First-principles data

- orthorhombic YRh2B2C (Fmmm, No. 69): PET-MAD-S 1.6 (machine-learned potential) volume 12.3 Å³ per atom
- CsRbZnSe (F-43m): PET-OMat-S (machine-learned potential) volume 38.7 Å³ per atom